Computed values

compound	symmetry	theory	In3BP3Sb–Ga3BP3Sb mixing energy (Amm2 endmembers as reference) [meV/atom]
BGaIn2P3Sb	Amm2, no. 38	r2SCAN0	33.22